Simulation summary

amorphous ternary oxide containing indium and gallium in a mole ratio of 2 to 1, O atom (bonded to 3 In and 1 Ga; 3.54 Å from the defect) at an O vacancy (charge +2; the missing O was bonded to 2 In and 2 Ga; nearest metals Ga at 2.3 Å, Ga at 2.3 Å, In at 2.4 Å, In at 2.4 Å and In at 3.6 Å) by r²SCAN (remark: such values missed their lab check; a learned potential made the glass) -> ¹⁷O quadrupole coupling constant (C_Q) 2.41 MHz, η_Q 0.60
amorphous indium gallium zinc oxide with an atomic ratio of In:Ga:Zn = 3:2:1, O atom (of a hydroxyl; neighbours Ga at 1.99 Å (which has 5 O), In at 2.25 Å (6 O), In at 2.28 Å (6 O); H at 1.008 Å; 1.01 Å from the defect) at interstitial H (charge +1; as a hydroxyl; nearest metals In at 2.6 Å, In at 2.6 Å, Ga at 2.6 Å, Ga at 2.7 Å and In at 3.0 Å) by LAK on r2SCAN geometries (remark: such values missed their lab check; a learned potential made the glass) -> ¹⁷O quadrupole coupling constant (C_Q) -4.48 MHz, η_Q 0.65
amorphous indium gallium zinc oxide with an atomic ratio of In:Ga:Zn = 2:3:1, O atom (bonded to 2 Ga and 1 Zn at 1.83 to 1.99 Å), defect-free quenched configuration #4 by LAK on r2SCAN geometries (remark: such values missed their lab check; a learned potential made the glass) -> ¹⁷O quadrupole coupling constant (C_Q) 5.37 MHz
amorphous indium gallium zinc oxide with an atomic ratio of In:Ga:Zn = 3:1:1, O atom (bonded to 2 In and 2 Ga at 1.84 to 2.64 Å), defect-free quenched configuration #8 by r2SCAN with semicore states (remark: such values missed their lab check; a learned potential made the glass) -> ¹⁷O quadrupole coupling constant (C_Q) 4.72 MHz
amorphous indium gallium zinc oxide with an atomic ratio of In:Ga:Zn = 1:1:2, O atom (bonded to 2 In and 2 Zn; 3.22 Å from the defect) at an O vacancy (charge +2; the missing O was bonded to 2 In and 2 Zn; nearest metals Zn at 2.3 Å, In at 2.3 Å, In at 2.3 Å, Zn at 2.8 Å and Zn at 3.2 Å) by LAK on r2SCAN geometries (remark: such values missed their lab check; a learned potential made the glass) -> ¹⁷O quadrupole coupling constant (C_Q) 1.71 MHz
amorphous Ga-Zn oxide (Ga:Zn = 5:1), O atom (bonded to 2 Ga and 1 Zn; to 3 Ga and 1 Zn without the defect; 2.73 Å from the defect) at interstitial H (charge -1; as H on metal; nearest metals Ga at 1.6 Å, Ga at 1.6 Å, Ga at 2.9 Å, Ga at 3.0 Å and Ga at 3.3 Å) by LAK on r2SCAN geometries (remark: such values missed their lab check; a learned potential made the glass; usually not the lowest form at this charge) -> ¹⁷O quadrupole coupling constant (C_Q) 3.37 MHz
amorphous Ga-Zn oxide (Ga:Zn = 1:2), O atom (bonded to 1 Ga and 3 Zn; 3.24 Å from the defect) at an O vacancy holding one H (charge +1; as H on metal; the missing O was bonded to 1 Ga and 3 Zn; nearest metals Ga at 1.8 Å, Zn at 2.3 Å, Zn at 2.4 Å, Zn at 2.5 Å and Zn at 3.6 Å) by r²SCAN (remark: such values missed their lab check; a learned potential made the glass) -> ¹⁷O quadrupole coupling constant (C_Q) 2.72 MHz, η_Q 0.64
amorphous ternary oxide containing indium and zinc in a mole ratio of 5 to 1, O atom (neighbours In at 2.08 Å (which has 5 O), In at 2.14 Å (5 O), In at 2.20 Å (6 O), Zn at 2.28 Å (5 O); 3.66 Å from the defect) at an O vacancy holding two H (charge 0; as two H on metals; the missing O was bonded to 3 In; nearest metals In at 1.8 Å, In at 2.2 Å, In at 2.3 Å, In at 3.1 Å and In at 3.3 Å) by HSE06 on r2SCAN geometries (remark: such values missed their lab check; a learned potential made the glass; includes a lasting rearrangement of the glass) -> ¹⁷O quadrupole coupling constant (C_Q) 3.73 MHz, η_Q 0.42
Ga2O3 in the amorphous phase, O atom (bonded to 3 Ga; 2.86 Å from the defect) (the higher in coupling of 2 such) at interstitial H (charge +1; as a hydroxyl; nearest metals Ga at 2.5 Å, Ga at 2.5 Å, Ga at 2.8 Å, Ga at 2.9 Å and Ga at 3.2 Å) by r²SCAN (remark: such values missed their lab check; a learned potential made the glass; includes a lasting rearrangement of the glass) -> ¹⁷O quadrupole coupling constant (C_Q) 6.45 MHz, η_Q 0.28
amorphous ternary oxide containing gallium and zinc in a mole ratio of 1 to 1, O atom (bonded to 2 Ga and 1 Zn; 3.21 Å from the defect) at interstitial H (charge -1; as H on metal; nearest metals Zn at 1.6 Å, Zn at 1.8 Å, Ga at 2.8 Å, Zn at 2.9 Å and Zn at 2.9 Å) by HSE06 on r2SCAN geometries (remark: such values missed their lab check; a learned potential made the glass; usually not the lowest form at this charge) -> ¹⁷O quadrupole coupling constant (C_Q) 4.64 MHz
amorphous indium gallium zinc oxide with an atomic ratio of In:Ga:Zn = 1:4:1, O atom (bonded to 3 Ga at 1.84 to 1.93 Å), defect-free quenched configuration #8 by LAK on r2SCAN geometries (remark: such values missed their lab check; a learned potential made the glass) -> ¹⁷O quadrupole coupling constant (C_Q) 5.39 MHz
amorphous indium gallium zinc oxide with an atomic ratio of In:Ga:Zn = 1:2:1, O atom (bonded to 1 In, 1 Ga and 2 Zn; 2.87 Å from the defect) at interstitial H (charge -1; as a hydroxyl; nearest metals In at 2.5 Å, Zn at 2.6 Å, In at 2.7 Å, In at 2.7 Å and Zn at 2.8 Å) by HSE06 on r2SCAN geometries (remark: such values missed their lab check; a learned potential made the glass; it may ionize in a larger cell; metals trap two of the electrons, and in HSE06 such forms are almost never as stable as charge +1; includes a lasting rearrangement of the glass) -> ¹⁷O quadrupole coupling constant (C_Q) 3.83 MHz